DFT results

r2SCAN with a full core hole predicts that an O atom (of a hydroxyl; neighbours Ga at 1.88 Å (which has 4 O), Zn at 2.10 Å (5 O), Zn at 2.23 Å (5 O); H at 0.973 Å; 0.97 Å from the defect) at interstitial H (charge +1; as a hydroxyl; nearest metals Ga at 2.4 Å, Zn at 2.5 Å, Zn at 2.7 Å, Zn at 2.8 Å and Ga at 2.9 Å) in amorphous form of InGaZnO4 (remark: such values missed their lab check; a learned potential made the glass; includes a lasting rearrangement of the glass) has an O K-edge XANES onset shift (same atom, with defect minus without) of 2.37 eV and an O K-edge NEXAFS centroid shift referenced to the same atom without the defect of 0.65 eV.